DFT results

compound	symmetry	system	functional	remark	result
reaction Ni(iPr-amd)* → Ni* + iPr-amd* on Ni-terminated δ-Ni2Si(100) (axes b < a < c)	-	iPr-amd: N,N'-diisopropylacetamidinate	harmonic transition-state theory on rev-vdW-DF2	this method missed its lab check on barriers	base-10 logarithm of the forward reaction rate constant in s⁻¹ at 200 °C 7.4; base-10 logarithm of the forward reaction rate constant in s⁻¹ at 300 °C 8.3; base-10 logarithm of the forward reaction rate constant in s⁻¹ at 400 °C 9.0; log10(k_rev/s⁻¹) at 300 °C, per site at unit coverages 8.5
SiH3CH3* → CH3* + SiH3* on Si-terminated PtSi(011) (b < a < c)	-	-	optB88-vdW//rev-vdW-DF2	not checked against measurements	energy of reaction with all species adsorbed separately -1.35 eV
acac adsorbed on Rh(111)	-	acac: acetylacetonate	rev-vdW-DF2	-	nearest surface Rh distance from adsorbate C 2.10 angstrom; nearest surface Rh distance from adsorbate O 2.04 angstrom; longest C-C bond length in the adsorbate 1.51 angstrom; longest carbon-oxygen bond length in the adsorbate 1.39 angstrom
single gas-phase pair of neutral Mn and Pd atoms	-	lowest state found, E(AB) − E(A) − E(B)	scalar-relativistic Hartree-Fock	not checked against measurements	E_int at R = 0.6 Å 1015.3 eV; E_int at R = 0.7 Å 555.7 eV; E_int at R = 0.8 Å 320.4 eV; E_int at R = 0.9 Å 193.8 eV; E_int at R = 1 Å 121.5 eV; E_int at R = 1.1 Å 78.43 eV
clean Ru(0001)	-	reaction [C6H13S]* + Ru(tmm)(CO)3 → [C6H13S]Ru(tmm)(CO)2* + CO (Ru(tmm)(CO)3 = tricarbonyl(trimethylenemethane)ruthenium) at a full inhibitor layer of hexanethiol (bound by HexSH → C6H13S* + ½ H2; 5.7 per nm²), lateral cell area 1.57 nm², under 10 Pa of gas	transition-state theory on optB88-vdW//r²SCAN+rVV10	not checked against measurements; a higher saddle may lie on the way; from a constrained structure, not a true saddle; with estimated vibrations	Arrhenius E_a of the reaction from the adsorbed state at 250 °C 2.94 eV; log10(k/s⁻¹) from the adsorbed state at 250 °C -15.9; log10 of the reactive sticking coefficient at 250 °C -30.6
dipolar dissociation (DD) channel e⁻ + VO2(OH) → O⁻ + [VO(OH)]⁺ + e⁻ (gas phase)	-	-	CCSD(T)//ωB97X-D3(BJ)	not checked against measurements; some of this molecule's thresholds have a large triples correction	thermodynamic energy threshold E_thr at 0 K 12.59 eV
clean p(2×2)-reconstructed Si(100) surface with asymmetric (buckled) dimers after uptake of 6.8 F atoms/nm²	-	removal of one surface atom as SiF4(g), lateral cell area of 1.18 nm²	r²SCAN+rVV10	not checked against measurements; an upper bound	minimum removal energy over the sites sampled, any ligands coming from the surface 4.25 eV
CHCHCHCHCH* → CHCHCHCCH* + H* on Co/Si-terminated CoSi(100)	-	-	harmonic transition-state theory on optB88-vdW//rev-vdW-DF2	the same calculation in rev-vdW-DF2 missed its lab check on barriers	base-10 logarithm of the forward reaction rate constant in s⁻¹ at 200 °C 4.7; base-10 logarithm of the forward reaction rate constant in s⁻¹ at 300 °C 6.1; base-10 logarithm of the forward reaction rate constant in s⁻¹ at 400 °C 7.2; log10(k_rev/s⁻¹) at 300 °C, per site at unit coverages 10.9
Pca2₁ HfO2 with 6.25% Ba on cation sites, compensated by vacancies on 3.12% of O sites	-	(001) film, ε_xx = ε_yy = +2%, single SQS cell (Hf30Ba2O62)	DFT (PBEsol)	not checked against measurements	⟨ε^S⟩, static relative permittivity 26.5; static dielectric constant normal to the film at fixed strain 27.1; ⟨ε_∞⟩ 5.05; static dielectric constant along the long a axis at fixed strain 24.4; ε_b at fixed strain (static) 27.9; polar-axis (c) static dielectric constant, strain-clamped 27.1
aminated (001) monoclinic HfO2 covered by 3.8 bridging NH2 and 3.8 bridging OH per square nanometre	-	etch step *Hf + *NH2 + HBr(g) → *Hf-Br + NH3(g) (HBr turning NH2 into NH3), lateral cell area of 1.06 nm²	ωB97M-V//r²SCAN+rVV10	not checked against measurements; the surface is metastable, as it has a lower form	overall reaction energy, separated reactants to separated products -0.24 eV; lowest reaction energy found among the sites, separated reactants to separated products -0.53 eV; reaction energy from the separated reactants to the adsorbed products, before desorption -1.52 eV
reaction Ni(Cp)* + O* → Ni* + cyclo[CH(O)CHCHCHCH]* on Ni(111)	-	-	r²SCAN+rVV10//rev-vdW-DF2	the same calculation in rev-vdW-DF2 missed its lab check; the path may rise further; only an estimate, as no saddle converged	E_TS − E_IS, with the reactants adsorbed separately as the initial state 1.46 eV
clean Mo(110)	-	reaction MoO2Cl2 → MoO2Cl* + Cl* at a full inhibitor layer of butyl(dimethylamino)dimethylsilane (bound by SiMe2(nBu)(NMe2) → SiC8H20N* + ½ H2; 2.0 per nm²), lateral cell area 1.54 nm², under 10 Pa of gas	transition-state theory on optB88-vdW//r²SCAN+rVV10	not checked against measurements; an upper limit; the adsorbed precursor is ionized, so this holds only at about one per cell; the inhibitors move aside, over an unknown barrier; with estimated vibrations	lg(r_net / s⁻¹) per site, competing pathways excluded, T = 250 °C 4.2; lg(r_net / s⁻¹) per site, competing pathways excluded, T = 400 °C 4.2; lg(r_net / s⁻¹) per site, competing pathways excluded, T = 550 °C 4.1
amorphous InGaZnO4 generated with a cooling rate of 270 K/ps	-	O atom (neighbours Zn at 1.89 Å (which has 4 O), Zn at 1.94 Å (4 O), Zn at 2.12 Å (5 O), In at 2.14 Å (5 O)), defect-free, melt-quenched sample 4, broadened by 1 eV, energy scale aligned to the experimental peak of ZnO	r²SCAN with a full core hole	such values missed their lab check; a learned potential made the glass	leading-edge position of the O K-edge XAS at σ_abs = 0.25 Mb 531.72 eV; normalized first moment of the O K-edge XAS spectrum over 528–548 eV 538.68 eV; X-ray absorption peak energy E_p (O K edge, 1st of 2 peaks) 533.9 eV; energy of the 2nd of 2 peaks in the O K-edge XANES 538.6 eV
N on O's site in amorphous In-Zn oxide (In:Zn = 1:1)	-	at an O site originally bonded to Zn at 1.96 Å, In at 2.02 Å, In at 2.14 Å	r2SCAN meta-GGA	a learned potential made the glass; not checked against measurements, and a related check on crystals missed; one site in one model	reaction energy E_r for occupying the vacant O site from ½N2 (charge state going from 0 to -1, electron chemical potential at the CBM, negative if downhill) 1.44 eV; reaction energy E_r for occupying the vacant O site from ½N2 (charge state going from +2 to -1, electron chemical potential at the CBM, negative if downhill) 1.87 eV
InAs	F-43m	slip by 1/6[11-2] on (111), in the glide set, with 10×10²⁰ free electrons per cm³	PBEsol on r²SCAN geometries	not checked against measurements	γ_usf with in-plane atomic positions held fixed and relaxation along the plane normal 1026 mJ/m²; generalized stacking fault energy (GSFE) at the end of the slip path, relaxed only normal to the fault plane 43.3 mJ/m²
methylated a-SiO2 representing SiOCH, with surface densities of 2.8 nm⁻² for Si-CH3 and 1.4 nm⁻² for OH	-	reaction O-H* + MoCp2H2 → O-MoH(C5H5)2* + H2 (MoCp2H2 = bis(cyclopentadienyl)dihydridomolybdenum), lateral cell area 1.45 nm², under 10 Pa of gas	transition-state theory on rev-vdW-DF2//r²SCAN+rVV10	this method missed its lab check on sticking probabilities; one patch of a glass that a learned potential made; the slab may have a lower form; with estimated vibrations	Arrhenius E_a of the reaction from the adsorbed state at 250 °C 1.76 eV; log10(k/s⁻¹) from the adsorbed state at 250 °C -4.6; common logarithm of the rate coefficient for the reverse process (per second) at 250 °C -2.8; log10 of the reactive sticking coefficient at 250 °C -15.3